First-principles data

clean Cu(111) surface, Sn atom (bonded to 4 O, and to Cu of the surface) of intact adsorbed Sn(OMe)4, adsorbed at a surface density of 1.14 × 10¹⁴ per cm² | r2SCAN ΔSCF on r2SCAN+rVV10 geometries (remark: its lab check passed, but had no case like this; partly dissociated, with a bond stretched by over 18%; its calibration, in a metal, may not carry over) | Sn 3d5/2 core-level binding energy (CLBE, Fermi-level reference, aligned to one measured peak) 485.48 eV
OH-terminated amorphous SiO2 (4.1 OH nm⁻²), Sn atom (in Br2Sn; bonded to 2 Br, and to 2 O of the surface) of the adsorbed product of the step O-H* + O-SnBr3* → (O)2SnBr2* + HBr (earlier: SnBr4 binds at O-H and loses Br as HBr), adsorbed at a surface density of 0.69 × 10¹⁴ per cm² | HSE06 ΔSCF on r2SCAN+rVV10 geometries (remark: its lab check passed, but had no case like this; one small patch, and a learned potential made the glass; the surface is metastable, as it has a lower form; its calibration, in a metal, may not carry over; the product may have lower forms) | BE(Sn 3d5/2) relative to E_vac of the surface prior to adsorption (single-line experimental calibration) 494.41 eV